Computed values

formula, symmetry, system, method, remark, result
"shorted SrRuO3(001)/PbTiO3(001)/SrRuO3(001) MFM stack (tetragonal P4mm ferroelectric, SrO electrode termination)", -, "17 cation-containing layers, TiO2 facing the electrodes, cubic SrRuO3 perovskite strained into registry with the film, atomically abrupt, monodomain", PBEsol on r2SCAN+rVV10 geometries, "not checked against measurements; sensitive to spin; carriers spilled into the film in r2SCAN+rVV10, so barriers and fields reflect a pinned band edge, not the interface", out-of-plane electric field in the film (negative when opposite to the polarization) -4.0 MV/cm
BHBr2 adsorbed on Mo(321), -, -, optB88-vdW//rev-vdW-DF2, the same calculation in rev-vdW-DF2 missed its lab check on binding energies, harmonic Gibbs free energy of adsorption at 10 Pa and 200 °C -1.49 eV; harmonic Gibbs free energy of adsorption at 10 Pa and 300 °C -1.24 eV; harmonic Gibbs free energy of adsorption at 10 Pa and 400 °C -0.98 eV
α-cristobalite SiO2(101) with 4.9 single Si-OH groups per nm², -, "reaction O-InMe2* + NH3 → O-InMe(NH2)* + CH4 (co-reactant's ligand exchange; following O-H* + InMe3 → O-InMe2* + CH4; the grafted In is bonded to one O and one OH of the surface), cell cross-section 1.63 nm² parallel to the surface", transition-state theory on RPBE//r2SCAN+rVV10, r2SCAN+rVV10 missed its lab check on barriers, "log10 of the surface reaction rate constant in s⁻¹, starting from the adsorbed state, at 300 °C 1.3; log10 of the surface reaction rate constant in s⁻¹, starting from the adsorbed state, at 400 °C 2.9"
cyclo[CCHCHCHCH]* → cyclo[CCCHCHCH]* + H* on the Si-terminated (111) surface of CoSi2, -, -, harmonic transition-state theory on RPBE//rev-vdW-DF2, -, "log₁₀ of the forward rate constant kf (s⁻¹) at 200 °C 3.7; log₁₀ of the forward rate constant kf (s⁻¹) at 300 °C 5.3; log₁₀ of the forward rate constant kf (s⁻¹) at 400 °C 6.4; log10 kb (s⁻¹ per site, unit coverages) at 300 °C 6.5"
reaction Ru(cymene)(chd)* + O* → Ru(cyclo[CH2CHCHCHCHCH])(cymene)* + OH* on Ru(10-11), -, "chd: 1,3-cyclohexadiene, cymene: p-cymene", rev-vdW-DF2, this method missed its lab check, activation barrier with respect to the separately adsorbed reactants 1.86 eV
ordered Hf0.5Zr0.5O2, #65, "As at the Zr position (As_Zr), atoms exchanged with reservoirs of the pure elements", r2SCAN with HSE06 band edges, not checked against measurements, formation energy with the Fermi level at midgap 8.38 eV; favored charge state for the Fermi level at the gap center 1 e
(2×1) reconstruction of clean Si(001), -, "band of the symmetric Si-H stretch of SiH2 bonded to C and Ge (one mode per cell) at the reacting site after the step SiH3CH3(g) → SiH2CH3* + H* (at neighbouring atoms of two dimers in one row (bare Si and bare Ge)), cell covering 2.4 square nanometres", rev-vdW-DF2, the product may have lower forms, band position (harmonic approximation) 2129 1/cm
Hf0.5Zr0.5O2 (polar orthorhombic Pca2₁) doped with Mg on 6.25% of the cation sublattice and charge-balanced by vacancies on 3.12% of O sites, -, "coherently strained (001) film, -2% biaxial, disorder represented by one Hf15Zr15Mg2O62 quasirandom cell, single ferroelectric domain, 1-axis long, 3-axis parallel to the fluorite-referenced polarization", r²SCAN, not checked against measurements, C11 383 GPa; C22 402 GPa; C33 420 GPa; C23 151 GPa; C13 114 GPa; C12 181 GPa
Co(PF2)(PF3)2* on Al/Co-terminated CoAl(110), -, -, r2SCAN+rVV10//rev-vdW-DF2, the same calculation in rev-vdW-DF2 missed its lab check; the program warned about an electronic state; the slab's lower magnetic state isn't used, "formation energy taking Co(s), HF(g), PH3(g) and H2(g) as the reference states -8.14 eV"
chd adsorbed on Si-terminated tetragonal WSi2(112), -, "chd: 1,3-cyclohexadiene", RPBE//rev-vdW-DF2, the same calculation in rev-vdW-DF2 missed its lab check on binding energies, harmonic Gibbs free energy of adsorption at 10 Pa and 200 °C 0.45 eV; harmonic Gibbs free energy of adsorption at 10 Pa and 300 °C 0.73 eV; harmonic Gibbs free energy of adsorption at 10 Pa and 400 °C 1.02 eV
CaRhSn2, Cmcm, "r2SCAN structure, axes a < c < b", r2SCAN + spin-orbit coupling, -, "product of bulk resistivity and electron mean free path for current along a, with constant mean free path 15.2 ×10⁻¹⁶ Ω m²; ρ₀λ product along b (constant mean free path approximation) 25.2 ×10⁻¹⁶ Ω m²; ρ₀λ product along c (constant mean free path approximation) 20.0 ×10⁻¹⁶ Ω m²; resistivity × mean free path (constant MFP, based on direction-averaged conductivity) 19.3 ×10⁻¹⁶ Ω m²"
"HCO_ad → CH_ad + O_ad on PtSi (011) (Si-terminated, axes b < a < c)", -, -, r2SCAN+rVV10//rev-vdW-DF2, the same calculation in rev-vdW-DF2 missed its lab check, "intrinsic activation energy of the surface step, from the adsorbed reactant 1.35 eV"
gaseous α-terpinene⁺, -, "doublet, cation of: 1-isopropyl-4-methyl-1,3-cyclohexadiene", ωB97X-D3(BJ), -, vibrational zero-point energy 6.430 eV
bare wurtzite ZnO(10-10), -, "ligand transfer O* + COCl2 → O-COCl* + Cl*, which hands Cl to a top Zn atom (originally bonded to 3 O), 1.34 nm² cell", rev-vdW-DF2//r2SCAN+rVV10, not checked against measurements, E_ads of the reactant prior to reaction (more negative = stronger binding) -0.64 eV; reaction energy from the separated reactants to the product -2.72 eV
Ir, #225, "complex formed by two interstitial carbon atoms, 108-site supercell, C–C distance 2.85 Å, 2 shared host neighbors, each C coordinated by 6 Ir", r²SCAN, -, relaxation volume change ΔV_rel on pairing -0.1 Å3; largest shift in position of any host atom 0.14 Å; net Bader charge of carbon -0.61 e; minimum C-Ir distance 2.01 Å
reaction Ni(tmeda)Cl2* + SiI3* → Ni(tmeda)Cl* + SiClI3* on Ni-terminated δ-Ni2Si(100) (axes b < a < c), -, tmeda: tetramethylethylenediamine, r2SCAN+rVV10//rev-vdW-DF2, this method puts whole depositions too far uphill, "reaction energy relative to isolated adsorbed species, without coadsorbate interactions 0.16 eV"
GaAs (F-43m) with Ge on 3.12% of the Ga sites (6.9×10²⁰ cm⁻³), -, "periodic array of neutral dopants, at the undoped r2SCAN lattice, no spin-orbit coupling", HSE06 on r2SCAN geometries, this method missed its lab check, "Burstein–Moss shift of the undoped host at the same electron concentration in the rigid-band approximation 0.795 eV; rigid-band conductivity effective mass of the pure host at the same free-electron density 0.196 m0; unscreened plasma frequency ħω_p (rigid-band model of the undoped host, same electron density) 2.20 eV"
monoclinic HfO2, P21/c, "Al on Hf's site next to N on O's site, charge +2, at a 3-fold site of O, C1 symmetry, local vibrational mode: the only one", r²SCAN, "its lab check passed, but had no case like this", Δω_harm (¹⁴N → ¹⁵N at the defect N) -18.1 1/cm; harmonic isotopic shift on replacing ¹⁶O with ¹⁸O at a site 1.43 Å from the defect's N -15.1 1/cm
"Cu2O(100) with 5.6 bridging OH per nm² (a model of copper's native oxide), carrying the product of Mo(CO)6 → Mo(CO)5* + CO", -, "reaction Mo(CO)5* + H2 → Mo(CO)4(H2)* + CO, A = 1.43 nm², P = 10 Pa", transition-state theory on HSE06-D3(BJ)//r2SCAN+rVV10, not checked against measurements; a lower path may exist; the ligand could probably leave far faster unaided, "log10 of the net rate per site in s⁻¹ at 150 °C, ignoring competing reactions -10.0; log10 of the net rate per site in s⁻¹ at 250 °C, ignoring competing reactions -6.9; log10 of the net rate per site in s⁻¹ at 350 °C, ignoring competing reactions -4.9; log10 of the net rate per site in s⁻¹ at 450 °C, ignoring competing reactions -3.4"
the gas-phase reaction SbH2(OMe) → SbH2 + OMe, -, -, a collision-limit estimate on CCSD(T)//PBE0-D3(BJ), not checked against measurements, upper-limit estimate of log10(k∞ / s⁻¹) at T = 200 °C -11.7; upper-limit estimate of log10(k∞ / s⁻¹) at T = 300 °C -6.5; upper-limit estimate of log10(k∞ / s⁻¹) at T = 400 °C -2.9
TaSi2, P6222, "Ge migration by the vacancy mechanism, on Si's site, paired with a vacancy of Si", r²SCAN, -, Bader charge of Ge in the lowest-energy configuration -0.51 e; magnetic moment of Ge in the lowest-energy state 0.0 Bohr magnetons; relaxation volume in the lowest-energy state 1.0 Å3; d_min(Ge-Ta) in the lowest-energy configuration 2.60 Å; d_min(Ge-Si) in the lowest-energy configuration 2.60 Å
O-site F dopant in amorphous InGaZnO (In/Ga/Zn = 2/1/3), -, "in place of an O atom that was bonded to Zn at 1.94 and 1.97 Å and In at 2.12 and 2.27 Å, Fermi level at the bottom of the conduction band, with 1/2 F2 and 1/2 O2 as references", DD-PBE0, "a learned potential made the glass; not checked against measurements; one site in one model; the ion has left its site, so it's more like an interstitial near a neutral vacancy", formation energy at charge -1 -0.22 eV
Hacac adsorbed on Al/Rh-terminated RhAl(110), -, Hacac: acetylacetone (enol), detailed balance with unit sticking on r2SCAN+rVV10//rev-vdW-DF2, the same calculation in rev-vdW-DF2 missed its lab check on binding energies, lg(k_des/s⁻¹) at T = 200 °C 5.2; lg(k_des/s⁻¹) at T = 300 °C 7.8; lg(k_des/s⁻¹) at T = 400 °C 9.5
"protolysis transition state (TiI4 + CH3CH(CH3)OH → Ti(CH3CH(CH3)O)I3 + HI, gas phase)", -, on the singlet potential energy surface, ωB97X-D3(BJ), -, breaking titanium–iodine bond distance 3.13 Å; order of the breaking titanium-iodine bond from Mayer analysis 0.42; breaking hydrogen–oxygen bond distance 1.35 Å; order of the breaking hydrogen-oxygen bond from Mayer analysis 0.24; forming Ti–O bond length 1.84 Å; Mayer's bond order for the nascent titanium-oxygen bond 0.82